DFT results

With r2SCAN, we obtain for H6 Li2 Mg1 Zn1 (R3) (remark: doubtful: the cell and its end members may not have kept one structure) an energy of mixing from LiMgH3 and LiZnH3 in the R3c structure of 19.50 meV/atom.